[DD-PBE0] fluorine substituting for oxygen in amorphous indium gallium zinc oxide (In:Ga:Zn = 1:3:6), oxygen position formerly bound to four zinc atoms at 1.97, 1.97, 1.98 and 2.07 Å, Fermi level at the bottom of the conduction band, relative to half a molecule each of F2 and O2 (remark: a learned potential made the glass; not checked against measurements; one site in one model): E_f (q = +1) = -0.16 eV
[r2SCAN+rVV10//rev-vdW-DF2] atomic Ni adsorbed on Ni-terminated δ-Ni2Si(100) (axes b < a < c) (remark: the same calculation in rev-vdW-DF2 missed its lab check): formation energy with solid elemental Ni as reference = 0.20 eV
[optB88-vdW//rev-vdW-DF2] SiI3 on Si-terminated TaSi2(10-12) (remark: the same calculation in rev-vdW-DF2 missed its lab check; some starts fell apart, so it may be short-lived): formation energy E_f with respect to gaseous HI, SiH4 and H2 = -3.58 eV
[r2SCAN+rVV10//rev-vdW-DF2] CN adsorbed on Cu(111) (remark: the same calculation in rev-vdW-DF2 missed its lab check): formation energy E_f with respect to gaseous CH4, NH3 and H2 = 2.87 eV